Computed values

| Formula | Symmetry | System | Theory | Remark | Result |
|---|---|---|---|---|---|
| CaMg₅P₄ | P3̄m1, #164 | +2.4% biaxial strain in the (0001) plane, other dimensions held | r2SCAN+D3(BJ)-ATM | - | ⟨ε∞⟩ 7.478; n_avg (long-wavelength limit, mean over directions) 2.735; double refraction (ne − no) 0.058 |
| AgErS₂ | R3̄m, #166 | - | PBEsol+SOC | - | near-Fermi-level density of states (DOS, window half-width ≈ 0.2 eV) 1.481 states/eV per atom; largest on-site spin moment 2.499 Bohr magnetons; magnitude of the largest atomic orbital magnetic moment 3.154 Bohr magnetons |
| TiCu₃ | Pmmn, #59 | -1% uniaxial strain along [010] | r2SCAN | - | mean atomic volume 12.6 Å³ per atom |
| CsHg₂InSe₄ | I222, #23 | - | PBEsol | - | bulk modulus B0 15 GPa |
| Zr₂VC₃ | P3̄m1, #164 | on the lattice of Ta2VC3 | HSE06 | - | near-Fermi-level density of states (DOS, window half-width ≈ 0.2 eV) 0.270 states/eV per atom |
| ordered Sc₀.₂₅Al₀.₇₅N | Pm, #6 | +2% biaxial strain in the (100) plane | r2SCAN | - | distance from nitrogen to the furthest atom in its first coordination sphere 2.164 Å; εzz (z normal to the (100) plane) -2.024 % |
| MgHg₂Zn₂Te₅ | Imm2, #44 | - | PBEsol+D3(BJ)+U | - | hole effective mass (harmonic mean over directions) 0.157 mₑ |
| VCoGe | P6₃/mmc, #194 | -2.4% biaxial strain in the (0001) plane | r2SCAN | - | lowest zone-center optical phonon frequency (negative if imaginary) -103.8 1/cm |
| Ti2WSi6 | C222 | - | r2SCAN | - | lowest zone-center optical phonon frequency (negative if imaginary) 126.1 1/cm |
| Ga4SnSb2Se | I-42m | - | vdW-DF-cx | - | formation energy per atom -0.14 eV/atom |
| InTe (indium(II) telluride) | R3m, #160 | - | r2SCAN+D3(BJ) | without LO-TO splitting | maximum zone-center phonon frequency (no LO-TO splitting) 206 1/cm |
| AuGeAs | C2 | - | PBEsol | - | mean atomic volume 21.2 Å³ per atom |
| Ag₂Rh₃Zn | P4/mmm, #123 | - | HSE06 | - | near-Fermi-level density of states (DOS, window half-width ≈ 0.2 eV) 0.392 states/eV per atom; spin polarization near the Fermi level -32.29 %; largest on-site spin moment 1.417 Bohr magnetons |
| YTiN₂ | R3̄m, #166 | - | r2SCAN | - | formation energy per atom -1.85 eV/atom |
| TiZn₂Al | P4/mmm, #123 | - | PBEsol | - | Debye temperature from elastic constants 495.4 K |
| Hf₄C₃N | Cmmm, #65 | - | PBEsol | - | bulk modulus B0 258 GPa |